Calculated properties

With DFT (r2SCAN), we obtain for NaPbIrH$_6$ in P3m1, no. 156 (remark: without LO-TO splitting) a maximum zone-center phonon frequency (no LO-TO splitting) of 2066 cm^-1. Calculations on L21 ScCu$_2$In ((001) in-plane biaxial strain of +1%) with CHGNet 0.3.0 (machine-learned potential) (remark: without LO-TO splitting) yield a maximum zone-center phonon frequency (no LO-TO splitting) of 162 cm^-1. Calculations on V4MoAl in P4/mmm (at 6 GPa) with MACE-MPA-0 (machine-learned potential) (remark: without LO-TO splitting) yield a maximum zone-center phonon frequency (no LO-TO splitting) of 358 cm^-1. With DFT (PBEsol), we obtain for CaTiPt2Al in I-4m2 (remark: without LO-TO splitting) a maximum zone-center phonon frequency (no LO-TO splitting) of 333 cm^-1. Calculations on NaInSe2 in P-3m1 with DFT (r2SCAN) (remark: without LO-TO splitting) yield a maximum zone-center phonon frequency (no LO-TO splitting) of 216 cm^-1. Calculations on CuSc$_2$InN in P4/mmm, no. 123 with DFT (PBEsol) (remark: without LO-TO splitting) yield a maximum zone-center phonon frequency (no LO-TO splitting) of 467 cm^-1. Calculations on Al$_3$BP$_3$Sb in Amm2, no. 38 with PET-OMat-S (machine-learned potential) (remark: without LO-TO splitting) yield a maximum zone-center phonon frequency (no LO-TO splitting) of 592 cm^-1. With rVV10, we obtain for In$_2$Ga$_2$S$_3$Se in P3m1, no. 156 (remark: without LO-TO splitting) a maximum zone-center phonon frequency (no LO-TO splitting) of 309 cm^-1. Calculations on PbLaAuSeTe$_2$ in Cmcm, no. 63 with hybrid DFT (HSE06) (remark: without LO-TO splitting) yield a maximum zone-center phonon frequency (no LO-TO splitting) of 153 cm^-1. With PET-OMAD-S (machine-learned potential), we obtain for Ba2SrSO6 in Fm-3m (remark: without LO-TO splitting) a maximum zone-center phonon frequency (no LO-TO splitting) of 733 cm^-1. With DFT (r2SCAN), we obtain for KIF in I4/mmm, no. 139 (remark: without LO-TO splitting) a maximum zone-center phonon frequency (no LO-TO splitting) of 284 cm^-1. Calculations on TaRh$_2$ in Cmcm, no. 63 (under biaxial strain of -3.6% in the (010) plane, other dimensions fixed) with SevenNet-l3i5 (machine-learned potential) (remark: without LO-TO splitting) yield a maximum zone-center phonon frequency (no LO-TO splitting) of 245 cm^-1. Calculations on Si$_3$As$_4$ in P-43m, no. 215 with DFT (r2SCAN) (remark: without LO-TO splitting) yield a maximum zone-center phonon frequency (no LO-TO splitting) of 432 cm^-1. Calculations on TiPtGa in P6$_3$/mmc, no. 194 with DFT (r2SCAN) (remark: without LO-TO splitting) yield a maximum zone-center phonon frequency (no LO-TO splitting) of 288 cm^-1. Calculations on BSeCl in Amm2 (-1% uniaxial strain along [010]) with rVV10 (remark: without LO-TO splitting) yield a maximum zone-center phonon frequency (no LO-TO splitting) of 943 cm^-1. Calculations on BaSeSO$_6$ in R3, no. 146 ((0001) in-plane biaxial strain of -0.8%) with rVV10 (remark: without LO-TO splitting) yield a maximum zone-center phonon frequency (no LO-TO splitting) of 1167 cm^-1. With r2SCAN+rVV10, we obtain for Ti2Mo2Se5Te3 in P3m1 (remark: without LO-TO splitting) a maximum zone-center phonon frequency (no LO-TO splitting) of 335 cm^-1. With DFT (PBEsol), we obtain for TiVTaC$_3$ in Imm2, no. 44 (remark: without LO-TO splitting) a maximum zone-center phonon frequency (no LO-TO splitting) of 700 cm^-1. With DFT (PBEsol), we obtain for PtGe$_2$ in Pnnm, no. 58 (under uniaxial strain of +3.6% in the [001] direction) (remark: without LO-TO splitting) a maximum zone-center phonon frequency (no LO-TO splitting) of 245 cm^-1. Calculations on Pt2Mo-type VNi$_2$ ((001) in-plane biaxial strain of -2.4%) with PET-OMAD-S (machine-learned potential) (remark: without LO-TO splitting) yield a maximum zone-center phonon frequency (no LO-TO splitting) of 298 cm^-1. With hybrid DFT (HSE06), we obtain for IrN$_2$ in P2$_1$/c, no. 14 ((010) in-plane biaxial strain of +2.4%) (remark: without LO-TO splitting) a maximum zone-center phonon frequency (no LO-TO splitting) of 909 cm^-1. Calculations on Nb3Rh in Pm-3n with DFT (r2SCAN) (remark: without LO-TO splitting) yield a maximum zone-center phonon frequency (no LO-TO splitting) of 302 cm^-1. With HISS, we obtain for Sr$_2$NiCuSb$_2$ in P-6m2, no. 187 (remark: without LO-TO splitting) a maximum zone-center phonon frequency (no LO-TO splitting) of 206 cm^-1. With PET-OMAD-S (machine-learned potential), we obtain for GaAlB2N4 in R3m (remark: without LO-TO splitting) a maximum zone-center phonon frequency (no LO-TO splitting) of 1147 cm^-1. Calculations on CdZn$_4$Te$_5$ in P3m1, no. 156 ((0001) in-plane biaxial strain of -2%) with DFT (PBEsol) (remark: without LO-TO splitting) yield a maximum zone-center phonon frequency (no LO-TO splitting) of 206 cm^-1. Calculations on CoCu3 in R-3m with PET-OMat-S (machine-learned potential) (remark: without LO-TO splitting) yield a maximum zone-center phonon frequency (no LO-TO splitting) of 262 cm^-1. With DFT (PBEsol), we obtain for Be$_4$Zn$_2$S$_3$Se$_3$ in P3m1, no. 156 (remark: without LO-TO splitting) a maximum zone-center phonon frequency (no LO-TO splitting) of 605 cm^-1. Calculations on Mg$_3$CuNi$_2$In$_3$ in P-62m, no. 189 with MACE-MPA-0 (machine-learned potential) (remark: without LO-TO splitting) yield a maximum zone-center phonon frequency (no LO-TO splitting) of 252 cm^-1. With PET-OMat-S (machine-learned potential), we obtain for Dy$_2$Ni$_2$Te in P-6m2, no. 187 (remark: without LO-TO splitting) a maximum zone-center phonon frequency (no LO-TO splitting) of 241 cm^-1. Calculations on ScSbFe2O6 in R3 with DFT (PBEsol) (remark: not the ground state; without LO-TO splitting) yield a maximum zone-center phonon frequency (no LO-TO splitting) of 549 cm^-1. With DFT (LDA), we obtain for AgCuCdGeS$_4$ in I-4, no. 82 (remark: without LO-TO splitting) a maximum zone-center phonon frequency (no LO-TO splitting) of 369 cm^-1. With DFT (PBEsol), we obtain for Cs$_2$HfBrI$_5$ in I4mm, no. 107 (remark: without LO-TO splitting) a maximum zone-center phonon frequency (no LO-TO splitting) of 191 cm^-1.